Simulation summary

crystal & symmetry & system & functional & remark & result \\
\hline
GaN & - & (V_N–As_N) defect complex, total magnetization (μB): 0 for q = +3, 1 for q = +2, metastable minimum for q = +2 & DD-r2SCAN & one charge is never the lowest (negative U); such values missed their lab check & emission bandwidth at 0 K for electron capture by a center of charge +3 0.39 eV \\
MgO & - & point defect Ag_Mg, N↑ − N↓ equivalent to 2 μB at q = +1 and 1 μB at q = 0 & r2SCAN & such values missed their lab check & emission bandwidth at 0 K for electron capture by a center of charge +1 0.64 eV \\
zinc-blende GaP & F-43m & interstitial P, net spin 0 μB at charge +1 and 1 μB at charge 0, in a metastable form at charge 0 & HSE06 & such values missed their lab check & emission bandwidth at 0 K for hole capture by a center of charge 0 0.21 eV \\
C & Fd-3m & vacancy of C next to a vacancy of C, net spin 1 μB at charge -1 and 0 μB at charge -2 & HSE06 & the spin is unsure; may be a broken-symmetry spin state; such values missed their lab check & emission bandwidth at 0 K for electron capture by a center of charge -1 0.18 eV; emission bandwidth at 0 K for hole capture by a center of charge -2 0.19 eV \\
4H-SiC & P63mc & Mg on Si's site next to Ti on Si's site, on the hexagonal site of Si and the quasi-cubic site of Si, net spin 3 μB at charge +1 and 2 μB at charge 0 & HISS & the spin is unsure; the pair isn't bound at some charges; such values missed their lab check & emission bandwidth at 0 K for electron capture by a center of charge +1 0.30 eV \\
InP & - & point defect Cr_In, N↑ − N↓ equivalent to 3 μB at q = 0 and 4 μB at q = -1 & HSE06 & such values missed their lab check & emission bandwidth at 0 K for electron capture by a center of charge 0 0.14 eV; emission bandwidth at 0 K for hole capture by a center of charge -1 0.14 eV \\
monoclinic HfO2 & #14 & (Si_Hf–C_O) defect complex, O site type: 4 × Hf at mean 2.20 Å, spin polarization 1 μB at q = -1 and 0 μB at q = -2 & HSE06 & one charge is never the lowest (negative U); such values missed their lab check & emission bandwidth at 0 K for electron capture by a center of charge -1 0.52 eV \\
alpha-Al2O3 & R-3c & Co on Al's site, net spin 2 μB at charge 0 and 3 μB at charge -1, in a metastable form at charge 0 & r2SCAN & a lower electronic state was found; such values missed their lab check & emission bandwidth at 0 K for electron capture by a center of charge 0 0.73 eV; emission bandwidth at 0 K for hole capture by a center of charge -1 0.66 eV \\
sphalerite (ZnS) & - & point defect V_S, N↑ − N↓ equivalent to 0 μB at q = +2 and 1 μB at q = +1 & DD-r2SCAN & one charge is never the lowest (negative U); such values missed their lab check & emission bandwidth at 0 K for electron capture by a center of charge +2 0.25 eV; emission bandwidth at 0 K for hole capture by a center of charge +1 0.31 eV \\
bixbyite In2O3 & - & (V_In–Mg_In) defect complex, 6-fold O-coordinated In site (mean distance 2.18 Å) and 6-fold O-coordinated In site (mean distance 2.19 Å), total magnetic moment 3 μB for q = +1 and 2 μB for q = 0 & r2SCAN & the same atoms are lower as another defect; such values missed their lab check & emission bandwidth at 0 K for electron capture by a center of charge +1 0.34 eV \\
ZrHfO4 & #7 & (H_i–W_Hf) defect complex, total magnetization (μB): 1 for q = +2, 2 for q = +1, metastable minimum for q = +1 & HSE06 & the pair isn't bound at some charges; such values missed their lab check & emission bandwidth at 0 K for electron capture by a center of charge +2 0.54 eV \\
monoclinic Ga2O3 & - & (V_O–S_O) defect complex, on O bonded to 3 Ga at 1.91 Å on average and O bonded to 3 Ga at 1.91 Å on average, magnetization 0 μB per cell at charge +2 and 1 μB per cell at charge +1, not the lowest-energy form at charge +2 & HSE06 & one charge is never the lowest (negative U); one vibration describes it poorly; the host also self-traps holes; such values missed their lab check & emission bandwidth at 0 K for hole capture by a center of charge +1 0.47 eV \\
CdTe & - & point defect Re_Cd, total magnetization (μB): 4 for q = +1, 5 for q = 0, metastable minimum for q = +1 & HSE06 & such values missed their lab check & emission bandwidth at 0 K for electron capture by a center of charge +1 0.13 eV; emission bandwidth at 0 K for hole capture by a center of charge 0 0.11 eV \\
Si & - & (Mn_i–B_Si) defect complex, N↑ − N↓ equivalent to 5 μB at q = +1 and 4 μB at q = 0 & DD-r2SCAN & such values missed their lab check & emission bandwidth at 0 K for electron capture by a center of charge +1 0.09 eV; emission bandwidth at 0 K for hole capture by a center of charge 0 0.11 eV \\
cubic boron nitride & - & Cu replacing B, N↑ − N↓ equivalent to 1 μB at q = -1 and 0 μB at q = -2 & HSE06 & such values missed their lab check & emission bandwidth at 0 K for electron capture by a center of charge -1 0.55 eV; emission bandwidth at 0 K for hole capture by a center of charge -2 0.55 eV \\
β-Si3N4 & P63/m & interstitial O next to interstitial O, net spin 1 μB at charge -1 and 0 μB at charge -2 & HSE06 & such values missed their lab check & emission bandwidth at 0 K for electron capture by a center of charge -1 0.58 eV; emission bandwidth at 0 K for hole capture by a center of charge -2 0.57 eV \\